Within BLYP, scacchite (manganese dichloride) (R-3m, No. 166) (remark: it relaxed far from the starting structure) is found to have a site-resolved spin magnetic moment of Mn of 4.38 Bohr magnetons.

Within DFT-PBEsol, higher manganese silicide Mn15Si26 is found to have a site-resolved spin magnetic moment of Mn of 0.00 Bohr magnetons.